AM05 gives hexagonal zinc telluride in P6_422 a total energy per atom referenced to the zinc-blende (B3) structure of 143.3 meV atom⁻¹.
PBEsol+U gives Cs4HgNi3F12 in R-3m a maximum site-projected spin moment of 1.814 Bohr magnetons.
r2SCAN gives spinel MgRh2O4 a hole effective mass (harmonic mean over directions) of 2.589 m_e.
r²SCAN+rVV10 predicts that tetragonal LiSc2Ga2 in P4/mbm (ε_biax = -2.4% in the (100) plane) has a computed band gap of 0.00 eV.